Ge2SiN4 in Cc, neutral interstitial N, supercell of 28 atoms by PW91 => net spin moment of the cell 1 μB, largest spin moment on one atom 0.389 μB
YOCl in P4/nmm, neutral Y vacancy, 24-atom cell by DFT (LDA) => net spin moment of the cell 3 μB, largest spin moment on one atom 0.397 μB
CdZn3O4 in P3m1, substitutional Ga on the Zn site (site 3 of 3), 16.7% Ga-doped, under +0.75% (0001) epitaxial strain by DFT-PBE (remark: doubtful) => net spin moment of the cell 0.149 μB, largest spin moment on one atom 0.027 μB
Mg4STe3 in P3m1, substitutional As on the Te site (site 3 of 3), sublattice concentration 1/12 by DFT-PBE (remark: doubtful: the moment doesn't fit the electron count, so bands are partly filled on this k-mesh) => net spin moment of the cell 0.772 μB, largest spin moment on one atom 0.205 μB
GeSi5N8 in Pm, neutral Si vacancy (site 2 of 5), 28-atom cell by DFT (r2SCAN) => net spin moment of the cell 4 μB, largest spin moment on one atom 0.705 μB
InGa3Se3S in P3m1, neutral vacancy on the Ga sublattice (next to 1 Ga and 3 S), +2% biaxial epitaxial strain on (0001) (ordered-phase indexing), 32-atom simulation cell by r²SCAN+D4 (remark: doubtful) => net spin moment of the cell 0.222 μB, largest spin moment on one atom 0.018 μB
GaVC2 in R3m, neutral vacancy on the C sublattice (next to 1 Ga and 3 V), supercell of 28 atoms by DFT (r2SCAN) => net spin moment of the cell 2 μB, largest spin moment on one atom 0.500 μB
Ag4SSe in Amm2, neutral Ag-on-Se antisite, 24-atom cell by DFT-PBE (remark: doubtful) => net spin moment of the cell 0.294 μB, largest spin moment on one atom 0.019 μB
Bi3SbSe3Te3, As substituting for Se (next to 3 Bi) in a sheet, 1 in 6 by DFT-PBE (remark: doubtful: the moment doesn't fit the electron count, so bands are partly filled on this k-mesh) => net spin moment of the cell 0.776 μB, largest spin moment on one atom 0.103 μB
Ga2InP3 in P3m1, substitutional Ge on the Ga site (site 1 of 2), sublattice concentration 1/8 by DFT-PBEsol (remark: doubtful) => net spin moment of the cell 0.033 μB, largest spin moment on one atom 0.007 μB
YSc2InN4 in I-4m2, neutral N vacancy (next to 1 In, 3 Sc and 2 Y), 32-atom cell by DFT-PBEsol (remark: doubtful) => net spin moment of the cell 0.001 μB, largest spin moment on one atom 0.000 μB
Sr2CrO4Cl in Pbcm, substitutional Se on the Cl site, sublattice concentration 1/4 by DFT (r2SCAN) => net spin moment of the cell 3 μB, largest spin moment on one atom 0.643 μB
GeSb2Se4, substitutional As on the Se site (site 4 of 4) in a sheet, sublattice concentration 1/16 by rev-vdW-DF2 (remark: doubtful) => net spin moment of the cell 0.243 μB, largest spin moment on one atom 0.021 μB
ferroelectric orthorhombic hafnium dioxide, substitutional Nb on the Hf site, doped with 25% niobium by r²SCAN+rVV10 => net spin moment of the cell 1 μB, largest spin moment on one atom 0.750 μB
WMoSe2Te2 in P-6m2, substitutional P on the Se site, doped with 12.5% phosphorus by DFT-PBEsol (remark: doubtful) => net spin moment of the cell 0.420 μB, largest spin moment on one atom 0.046 μB
Hf3Ti2Ga3 in P63/mcm, neutral Hf antisite on the Ti site, supercell of 32 atoms by DFT-PBEsol (remark: doubtful) => net spin moment of the cell 2.363 μB, largest spin moment on one atom 0.252 μB
Al3PAs2 in I-4m2, neutral vacancy on the P sublattice, supercell of 30 atoms by DFT-PBE => net spin moment of the cell 1 μB, largest spin moment on one atom 0.034 μB
Li2BiAsO6 in R3, neutral Bi interstitial, 40-atom cell by DFT-PBE => net spin moment of the cell 0.998 μB, largest spin moment on one atom 0.176 μB
Li2TaSbO6 in R3, neutral vacancy on the Sb sublattice, supercell of 40 atoms by DFT-PBEsol => net spin moment of the cell 5 μB, largest spin moment on one atom 0.801 μB
Ga3AlO6 in R3, Cd substituting for Al, 1 in 4 by DFT-PBEsol => net spin moment of the cell 1 μB, largest spin moment on one atom 0.093 μB
Ge3Si3N8 in R3, neutral vacancy on the N sublattice (next to 2 Ge and 1 Si), supercell of 28 atoms by MS2 => net spin moment of the cell 1 μB, largest spin moment on one atom 0.123 μB
In2SeS in P-6m2, Hg substituting for In (next to 1 In and 3 Se), 6.25% Hg by DFT (LDA) (remark: doubtful) => net spin moment of the cell 0.000 μB, largest spin moment on one atom 0.000 μB
β-trisilicon tetranitride, neutral vacancy on the N sublattice (site 2 of 2), supercell of 28 atoms by optB86b-vdW => net spin moment of the cell 0.999 μB, largest spin moment on one atom 0.103 μB
CdHgZnS3 in P3m1, neutral vacancy on the Zn sublattice (site 1 of 2), supercell of 36 atoms by BLYP (remark: doubtful: the moment doesn't fit the electron count, so bands are partly filled on this k-mesh) => net spin moment of the cell 1.414 μB, largest spin moment on one atom 0.185 μB